pristine Co(0001), Mo atom (bonded to 8 C, and to 4 Co of the surface) of intact adsorbed Mo(C6H6)2, coverage = 1.19/nm2; r2SCAN+rVV10 (remark: partly dissociated, with a bond stretched by over 18%); length of the shortest molybdenum–carbon bond 2.23 Å; Mo-C bond length (max) 2.37 Å; shortest Mo–Co bond length to the surface 2.39 Å; d<sub>max</sub>(Mo–Co_surf) 3.03 Å; vertical position with respect to the top non-H surface atom prior to adsorption 2.1 Å